Calculated properties

amorphous 57.1SnO2-33GeO2-9.9In2O3 (mol%) | r2SCAN with HSE06's shift (remark: a learned potential made the glass) | refractive index n at λ = 633 nm 2.019
amorphous 68.4SiO2-23La2O3-8.6Al2O3 (mol%) | r2SCAN with HSE06's shift (remark: a learned potential made the glass) | refractive index n at λ = 633 nm 1.738
amorphous 64.3ZnO-17In2O3-9.4HfO2-9.4MgO (mol%) | r2SCAN with HSE06's shift (remark: a learned potential made the glass) | refractive index n at λ = 633 nm 2.060
amorphous 37.9Ga2O3-40HfO2-22.1SnO2 (mol%) | r2SCAN with HSE06's shift (remark: a learned potential made the glass) | refractive index n at λ = 633 nm 1.984
amorphous 60.5ZnO-16.3In2O3-23.3MgO (mol%) | r2SCAN with HSE06's shift (remark: a learned potential made the glass) | refractive index n at λ = 633 nm 2.037
amorphous 42.9In2O3·57.1ZnO | r2SCAN with HSE06's shift (remark: a learned potential made the glass) | refractive index n at λ = 633 nm 2.178
amorphous Ga39Zn39In22 oxide | r2SCAN with HSE06's shift (remark: a learned potential made the glass) | refractive index n at λ = 633 nm 1.988
amorphous 43.7SiO2-41.4HfO2-14.9La2O3 (mol%) | r2SCAN with HSE06's shift (remark: a learned potential made the glass) | refractive index n at λ = 633 nm 1.859
amorphous 81.3ZnO-9.9Al2O3-8.8SnO2 (mol%) | r2SCAN with HSE06's shift (remark: a learned potential made the glass) | refractive index n at λ = 633 nm 1.942
amorphous In46Ga24Zn20Sn10 oxide | r2SCAN with HSE06's shift (remark: a learned potential made the glass) | refractive index n at λ = 633 nm 2.055
amorphous 72.6ZnO·27.4In2O3 | r2SCAN with HSE06's shift (remark: a learned potential made the glass) | refractive index n at λ = 633 nm 2.178
amorphous Si90H10 (density 2.199 g/cm³) | r2SCAN with HSE06's shift (remark: a learned potential made the glass; this method failed a lab check: refractive index) | refractive index n at λ = 633 nm 4.131
amorphous 62.6In2O3-24.3Ga2O3-13.1HfO2 (mol%) | r2SCAN with HSE06's shift (remark: a learned potential made the glass) | refractive index n at λ = 633 nm 2.062
amorphous Si19B38C43 (density 2.527 g/cm³) | r2SCAN with HSE06's shift (remark: a learned potential made the glass; this method failed a lab check: refractive index) | refractive index n at λ = 633 nm 2.906
amorphous Sn70Ga15In15 oxide | r2SCAN with HSE06's shift (remark: a learned potential made the glass) | refractive index n at λ = 633 nm 2.065
amorphous Si64N31H5 at 2.608 g/cm³ | r2SCAN with HSE06's shift (remark: a learned potential made the glass; this method failed a lab check: refractive index) | refractive index n at λ = 633 nm 3.233
amorphous 83ZnO·17In2O3 | r2SCAN with HSE06's shift (remark: a learned potential made the glass) | refractive index n at λ = 633 nm 2.185
amorphous 43.9In2O3-33.3MgO-7.6Ga2O3-15.2SnO2 (mol%) | r2SCAN with HSE06's shift (remark: a learned potential made the glass) | refractive index n at λ = 633 nm 2.038
amorphous 60ZnO-20GeO2-20SnO2 (mol%) | r2SCAN with HSE06's shift (remark: a learned potential made the glass) | refractive index n at λ = 633 nm 1.972
amorphous Ga40In40Si20 oxide | r2SCAN with HSE06's shift (remark: a learned potential made the glass) | refractive index n at λ = 633 nm 1.877
amorphous 61.6Ga2O3·17In2O3·21.4ZnO | r2SCAN with HSE06's shift (remark: a learned potential made the glass) | refractive index n at λ = 633 nm 1.960
amorphous Si64C8N5H23 (density 2.295 g/cm³) | r2SCAN with HSE06's shift (remark: a learned potential made the glass; this method failed a lab check: refractive index) | refractive index n at λ = 633 nm 3.662